Calculations on NH3 adlayer on the Ru(10-15) surface (A = 1.35 nm²) with RPBE//rev-vdW-DF2 (remark: at best metastable in rev-vdW-DF2; the program warned about an electronic state) yield an integral adsorption energy per adsorbate at 8.9 nm⁻² (negative if bound) of -0.04 eV.